DFT results

compound  space group  case  method  remark  result  observed
Sc3YGaN5  R3m, rhombohedral  -  r²SCAN  -  hole effective mass (harmonic mean over directions) 0.583 m_e  -
MgZn3O4  Amm2  -3.6% biaxial strain in the (010) plane, other dimensions held  GGA-PBEsol  -  hole effective mass (harmonic mean over directions) 0.647 m_e; E_strained − E_unstrained 34.63 meV per atom; mean in-plane normal stress in the tension-positive convention -13.14 GPa  -
AgBS2  I-42d, tetragonal  -  GGA-PBEsol  -  hole effective mass (harmonic mean over directions) 0.804 m_e  -
BaPbTi2O6  Pmm2, orthorhombic  -  PBE+U  doubtful  hole effective mass (harmonic mean over directions) 1.429 m_e  -
CuScCl4  P2/m  -  PBE+D3(BJ)  doubtful  hole effective mass (harmonic mean over directions) 2.183 m_e  -
ZnSn2GeO4  Cm  at 2 GPa  rev-vdW-DF2  -  hole effective mass (harmonic mean over directions) 2.139 m_e  -
Li5F3Cl2  R-3m, rhombohedral  at 6 GPa  r²SCAN  -  hole effective mass (harmonic mean over directions) 0.810 m_e  -
Sc6AlN7  C2/m  -  r2SCAN+rVV10  -  hole effective mass (harmonic mean over directions) 0.375 m_e  -
tin selenide  Cmcm, orthorhombic  ε_[100] = -1.5%, uniaxial  LDA (VWN)  -  hole effective mass (harmonic mean over directions) 0.114 m_e  unstrained SnSe (orthorhombic, Pnma): hole mass = 0.15 m_e (density-of-states)
CsCuCl3  C2221  +1% biaxial strain in the (001) plane  BLYP+D3  doubtful: the gap is so narrow that the bands may be inverted  hole effective mass (harmonic mean over directions) 2.159 m_e  -
WMoS3Se  P3m1, trigonal  (0001) plane strained biaxially by +2%  r2SCAN+D3(BJ)-ATM  -  hole effective mass (harmonic mean over directions) 0.682 m_e; E_strained − E_unstrained 12.65 meV per atom; mean in-plane normal stress in the tension-positive convention 5.231 GPa  -
Pb2TiZrO6  Fm-3m, cubic  -  r²SCAN  -  hole effective mass (harmonic mean over directions) 0.475 m_e  -